Within DFT-r2SCAN, La4Sr3O9(110) surface (space group Cc, #9) is found to have a specific surface energy of 0.98 J/m^2.
Within DFT-r2SCAN, the (11-20) surface of CdAl4As4S (space group R3m) is found to have a specific surface energy of 0.76 J/m^2.
Re2WTi(111) surface (space group Fm-3m, #225) was studied in DFT-r2SCAN, where its specific surface energy equals 3.66 J/m^2.
WGe2(101) surface (space group I4/mmm, #139) was studied in DFT-r2SCAN, where its specific surface energy equals 1.52 J/m^2.
Within r2SCAN+rVV10, CuAg2AsSe4(213) surface (space group I-4, #82) is found to have a specific surface energy of 0.45 J/m^2.
Zn2CuLuTe4(11-23) surface (space group R3m, #160) was studied in r2SCAN+rVV10, where its specific surface energy equals 0.58 J/m^2.
Within r2SCAN+rVV10, SnCdAsP(110) surface (space group I2_12_12_1, #24) is found to have a specific surface energy of 0.75 J/m^2.
spinel Ni2MgO4(311) surface was studied in DFT-r2SCAN, where its specific surface energy equals 1.28 J/m^2.